DFT results

According to rev-vdW-DF2 on r2SCAN+rVV10 geometries, the reaction Si-O + NH3 → Si-NH2 + H-O of one molecule with one Si-O bond in organosilicate glass (SiCOH) with CH3/Si = 1/3 (Si30C10O55H30 model) (attack on Si bonded to 4 O, cleaving one typical 1.6 Å bond to O that bridges 2 Si at 153°) (remark: not checked against measurements; the glass is a bond-switching model) has an E(pre-reaction complex) − E(empty glass) − E(free molecule) of 1.24 eV.

According to PBE0-D3(BJ) on r2SCAN+rVV10 geometries, the reaction Si-O + H2O → Si-OH + H-O of one molecule with one Si-O bond in OSG (SiCOH) with two methyl groups per three Si atoms (modeled as Si27C18O45H54) (one scissile bond of 1.63 Å selected for a low-lying transition state, with 4 O around the target Si and 2 Si around the leaving O, whose other bond is at 126° to it) (remark: not checked against measurements; the glass is a bond-switching model) has an E(pre-reaction complex) − E(empty glass) − E(free molecule) of -0.40 eV.